FrTaB2O6 (Pmn2_1, #31) was studied in r2SCAN, where its valence-band separation Ev1 − Ev2 equals 0.00 eV.
Within r2SCAN, MgVPd2 (P4/mmm, #123) is found to have an occupation n_3d per V atom of 3.8, a vanadium 3d band centre (filled states only, Fermi level at zero) of -1.59 eV, an occupation n_4d per Pd atom of 9.4 and a palladium 4d band centre (filled states only, Fermi level at zero) of -3.46 eV.